First-principles data

K2BiS2 (P-1, no. 2); r2SCAN+rVV10; calculated bandgap energy: 1.68 eV